Computed values

When an O atom (bonded to 3 Ga; 2.68 Å from the defect) at interstitial H (charge -1; as H on metal; nearest metals Ga at 1.6 Å, Ga at 2.3 Å, In at 2.5 Å, Ga at 3.0 Å and Ga at 3.2 Å) in a-InGaZnO4 obtained at a quenching rate of 270 K ps⁻¹ is calculated with DFT-r2SCAN (remark: such values missed their lab check; a learned potential made the glass; usually not the lowest form at this charge), the ¹⁷O QCC (C_Q) is 6.69 MHz and the asymmetry parameter of the nuclear quadrupole interaction is 0.32.